Calculated properties

r2SCAN+rVV10 predicts that the etch step *AlF + *O + HF(g) + H2O(g) → *AlF-F + *O-H + H2O(g) (HF splitting its H-F bond over AlF and O, with H2O as the proton's relay) on a-Al₂O₃ surface at a coverage of 7.2 F nm⁻² (at a site with one Al whose initial F bond is 1.78 Å and whose O bonds are 1.80, 1.88, 1.88 and 1.88 Å, lateral cell area 1.11 nm²) (remark: a surface atom is also pulled from its site; one patch of a glass that a learned potential made; one site of one small amorphous model; the surface is metastable, as it has a lower form) has a zero-point energy correction to the reaction energy from separated reactants to separated products of 0.09 eV. r2SCAN+rVV10 predicts that the reaction O-Mg(C5H5)* + N2H4 → O-Mg(NHNH2)* + CpH (co-reactant's ligand exchange; following O-H* + MgCp2 → O-Mg(C5H5)* + CpH; the grafted Mg is bonded to one O and one OH of the surface) on hydroxylated α-cristobalite SiO₂(101) (single silanols, 4.9 OH/nm²) (in-plane supercell area of 1.63 nm²) (remark: other bonds change too) has a zero-point energy correction to the reaction energy (separated reactants to separated products) of 0.09 eV. r2SCAN+rVV10 gives the etch step (*N)(*O)2Si(NH2) + HF(g) + NH3(g) → (*N)(*O)2SiF + NH3(g) + NH3(g) (HF replacing NH2, with NH3 as the proton's relay) on a-Si₂N₂O with coverages of 1.7 nm⁻² for NH₂, 3.4 nm⁻² for OH and 3.4 nm⁻² for NH (reacting Si: initial d(Si-O) = 1.63, 1.64 Å, d(Si-N) = 1.71, 1.72 Å, 1.71 Å bond broken, 1.18 nm² supercell) (remark: its edge-sharing tetrahedra may be unusually reactive; one patch of a glass that a learned potential made; one site of one small amorphous model; the surface is metastable, as it has a lower form) a zero-point energy correction to the reaction energy from separated reactants to separated products of 0.04 eV. r2SCAN+rVV10 gives the reaction NH3(g) → NH2* + H* (dissociative adsorption; NH2 goes to the In rest atom and H to the In adatom) at an adatom and the nearest rest atom (bare In and bare In) on InN (0001) surface, 2×2, In adatoms, otherwise adsorbate-free (A = 1.30 nm² per surface cell) (remark: its electronic state is in doubt; the path was followed in a higher electronic state) a zero-point vibrational energy (ZPVE) correction to the reaction energy of the product relative to the separated reactants of -0.05 eV. r2SCAN+rVV10 predicts that the ligand transfer F* + GeCl4 → Cl* + GeFCl3, which hands Cl to a top Mg atom (originally bonded to 5 F) on MgF₂(110) (surface area of 1.58 nm² per cell) (remark: the ligand ends on another atom) has a zero-point energy correction to the reaction energy, from separated reactants to separated products of 0.00 eV. r2SCAN+rVV10 predicts that the reaction OH* + HCOOH → O2CH* + H2O (surface group's replacement) on hydroxylated wurtzite ZnO(0001), with 5.6 bridging OH per nm² (1.08 nm² cell) (remark: the polar slab has an unscreened field; the product isn't quite the equation's) has a zero-point energy correction to the reaction energy from the separated reactants to the separated products of -0.03 eV. r2SCAN+rVV10 predicts that the ligand transfer F* + HBr → Br* + HF, which hands Br to a top Hf atom (originally bonded to 5 F and 3 O) on fluorinated m-HfO₂(-111) with 18.3 F/nm² (surface area of 1.31 nm² per cell) (remark: a surface atom is also pulled from its site; other bonds change too; the product has a lower form; the starting site has a lower form; the surface is metastable, as it has a lower form) has a zero-point energy correction to the reaction energy, from separated reactants to separated products of 0.04 eV. r2SCAN+rVV10 predicts that the reaction AlMe3 → AlMe2* + Me* (dissociative adsorption) on bare rutile TiO2(110) (1.15 nm² cell) (remark: other bonds change too; sensitive to the slab's thickness) has a zero-point vibrational energy (ZPVE) correction to the reaction energy of the product relative to the separated reactants of 0.02 eV.